Computed values

Formula, Space group, System, Method, Remark, Result
K2HgBiF6, Fm-3m, -, DFT (PBEsol), -, cell volume per atom 21 Å³ per atom
Sc2RuBiO6, R3, -, DFT (PBE), -, magnetization M 0.1 μ_B/atom
Sb2B3N5, R3m, at 5 GPa, DFT (PBEsol), -, cell volume per atom 9 Å³ per atom
Al2AsSb, P-4m2, -, PBE+D3, -, compression modulus 59 GPa
BaMnPbSb, Imm2, -, vdW-DF-cx, doubtful: it includes the strain energy of another functional's geometry, formation energy from the elements -0.3 eV atom⁻¹
PbCdLi2, Fm-3m, -, DFT (r2SCAN), -, compression modulus 36 GPa
AlGaNAs, P3m1, on the lattice of GaAlNP, PET-OMAD-S (machine-learned potential), without LO-TO splitting, top zone-centre optical mode 699 cm-1
NiZr, Pnma, -, DFT (LDA), -, density of states N(E) averaged over approximately EF ± 0.2 eV 0.721 states/eV per atom